{"formula": "PbCl2-type europium dichloride", "xc": "r2SCAN+rVV10", "EFG Vzz (Eu) [×10²¹ V/m²]": -6.96, "EFG asymmetry (Eu)": 0.74, "absolute value of the nuclear quadrupole coupling constant of europium [MHz]": 152, "highest-frequency Eu NQR line [MHz]": 42.0}
{"formula": "alpha-PbO2", "sg": "Pbcn", "xc": "DFT-r2SCAN", "R at λ = 450 nm [%]": 21, "R at λ = 550 nm [%]": 21, "R at λ = 633 nm [%]": 21, "R at λ = 650 nm [%]": 21}
{"formula": "Ca2GaO5Rh", "sg": "Cmc21", "xc": "DFT-r2SCAN", "number of electrons in occupied 4s states per Ga atom": 0.5, "VBM-referenced center of mass of the occupied Ga 4s partial DOS [eV]": -6.91, "number of electrons in occupied 4p states per Ga atom": 0.7, "VBM-referenced center of mass of the occupied Ga 4p partial DOS [eV]": -5.03, "number of electrons in occupied 4d states per Rh atom": 7.4, "VBM-referenced center of mass of the occupied Rh 4d partial DOS [eV]": -2.26}
{"formula": "Al2La8Ni", "sg": "C2/m", "xc": "DFT-r2SCAN", "density of electronic states at εF [per eV per atom]": 0.96}